Calculated properties

Formula & Space group & Case & Method & Remark & Result & experimental value \\
\hline
Zn4S3Te & Pmm2 & - & RS-DDH & - & theoretical band gap 2.57 eV & - \\
SnGe3O8 & Immm & - & r²SCAN & - & volume 10.0 Å³/atom & - \\
Cu$_2$CdSiS$_4$ & #7 & - & r2SCAN+rVV10 & - & formation energy -0.68 eV/atom & - \\
LiGaSi$_2$O$_6$ & #21 & at the lattice parameters of LiAlSi$_2$O$_6$ & vdW-DF-cx & - & theoretical band gap 4.73 eV & - \\
zirconium iron silicide ZrFe$_2$Si$_2$ & #139 & - & PBEsol & without LO-TO splitting & highest zone-center phonon frequency 467 cm-1 & - \\
Na4Ca4AsP3 & P-43m & - & r²SCAN & - & mean electronic relative permittivity 5.450; long-wavelength refractive index (mean over directions) 2.334; birefringence (extraordinary less ordinary index) 0.000 & - \\
aluminium arsenide (AlAs) & - & (111) in-plane biaxial strain of +2%, no out-of-plane cell relaxation & r2SCAN+D4 & - & lowest optical phonon at the zone centre (negative if imaginary) 343.0 cm⁻¹; mean electronic relative permittivity 8.353; long-wavelength refractive index (mean over directions) 2.890; birefringence (extraordinary less ordinary index) -0.030 & unstrained AlAs (F-43m): electronic permittivity 8.16 (300 K); unstrained AlAs (zincblende, F-43m): refractive index 3.2 (298 K) \\
MgYSn2 & P4/mmm & - & PET-MAD-S 1.6 (machine-learned potential) & - & formation energy -0.54 eV/atom & - \\
francium cesium iodide FrCs$_3$I$_4$ & #65 & - & HSEsol & - & elastic Debye temperature 90.25 K & - \\
platinum monogermanide (PtGe) & #198 & - & r²SCAN & without LO-TO splitting & highest zone-center phonon frequency 184 cm-1 & - \\
Hf4S3Se2Te3 & P3m1 & - & r2SCAN+rVV10 & - & density of states within about 0.4 eV of the Fermi level 0.317 states/eV per atom & - \\
beryllium zinc selenide BeZn$_3$Se$_4$ & #215 & - & HSE06 & - & formation energy -0.87 eV/atom & - \\